Simulation summary

The reaction Mo(CO)6 → Mo(CO)5* + CO on (101) face of α-cristobalite (SiO2) bearing 4.9 single silanol groups per square nanometer (1.63 nm² cell, gas at 10 Pa) was studied in transition-state theory on r²SCAN+rVV10 (remark: this method missed its lab check on sticking probabilities), where its log10 of the net rate per site in s⁻¹ at 150 °C, ignoring competing reactions equals -9.7, its log10 of the net rate per site in s⁻¹ at 250 °C, ignoring competing reactions equals -7.8, its log10 of the net rate per site in s⁻¹ at 350 °C, ignoring competing reactions equals -6.5 and its log10 of the net rate per site in s⁻¹ at 450 °C, ignoring competing reactions equals -5.5.
Within transition-state theory on optB88-vdW//r²SCAN+rVV10, the reaction Ru(tmm)(CO)3 → C7H5O3Ru* + H* (by C-H scission; Ru(tmm)(CO)3 = tricarbonyl(trimethylenemethane)ruthenium) at a full inhibitor layer of diethyl disulfide (bound by Et2S2 → 2 C2H5S*; 2.5 per nm²) on clean Ru(0001) (1.57 nm² cell, gas at 10 Pa) (remark: not checked against measurements; an unconfirmed saddle; assumes that the H is carried off; the inhibitors move aside, over an unknown barrier; with estimated vibrations) is found to have a log10 of the net rate per site in s⁻¹ at 150 °C, ignoring competing reactions of -7.0, a log10 of the net rate per site in s⁻¹ at 250 °C, ignoring competing reactions of -5.9 and a log10 of the net rate per site in s⁻¹ at 350 °C, ignoring competing reactions of -5.1.
Within transition-state theory on r²SCAN+rVV10, the reaction O-H* + Ge2H6 → O-GeH3* + GeH4 on amorphous HfO2 with 6.7×10¹⁴ OH/cm² (1.19 nm² cell, gas at 10 Pa) (remark: this method missed its lab check on sticking probabilities; a higher saddle may lie on the way; an approximate top, which may be no true saddle; one patch of a glass that a learned potential made) is found to have an Arrhenius activation energy of the reaction from the adsorbed state at 250 °C of 1.01 eV, a log10(A / s⁻¹) for the reaction from the adsorbed state at 250 °C of 10.9, a log10 of the surface reaction rate constant relative to the adsorbed state, k in s⁻¹, T = 250 °C of 1.1, a log10 of the back-reaction rate constant in s⁻¹ at 250 °C of 2.3 and a log10 of the reaction probability per surface collision at 250 °C of -9.3.
Within transition-state theory on r²SCAN+rVV10, the reaction Ta(NtBu)(NMe2)3 → C10H26N4Ta* + H* (by C-H scission; Ta(NtBu)(NMe2)3 = (tert-butylimido)tris(dimethylamido)tantalum) at a full inhibitor layer of aniline (bound by aniline → C6H6N* + ½ H2; 2.7 per nm²), less one molecule per cell, on clean W(110) (1.48 nm² cell, gas at 10 Pa) (remark: not checked against measurements; assumes that the H is carried off; its electronic state is in doubt; with estimated vibrations) is found to have a log10 of the net rate per site in s⁻¹ at 150 °C, ignoring competing reactions of 1.2, a log10 of the net rate per site in s⁻¹ at 250 °C, ignoring competing reactions of -0.3 and a log10 of the net rate per site in s⁻¹ at 350 °C, ignoring competing reactions of -1.3.
The reaction F* + MoOCl4 → Cl* + MoOFCl3 on F-terminated TiN(111) (a full F monolayer on the sites of the next N layer) (0.93 nm² cell) was studied in RPBE//r²SCAN+rVV10 (remark: not checked against measurements; a structure isn't fully relaxed; other bonds change too; the product isn't quite the equation's), where its E(separated products) − E(separated reactants) equals 2.34 eV.
Within optB88-vdW//r²SCAN+rVV10, the reaction Ru(PhEt)(Et-chd) → Ru(Et-chd)* + PhEt* (Ru(PhEt)(Et-chd) = (1-ethyl-1,4-cyclohexadiene)(ethylbenzene)ruthenium) on clean Cu(111) (1.48 nm² cell) (remark: r2SCAN+rVV10 missed its lab check on barriers; the saddle may be that of another motion) is found to have an activation barrier from the adsorbed state of 0.78 eV and a ΔETS (vs. separated reactants) of -0.33 eV.